Computed values

ordered Ta$_{1.5}$Nb$_{1.5}$Pt (No. 155) by SOGGA => mean atomic volume 16.8 Å^3/atom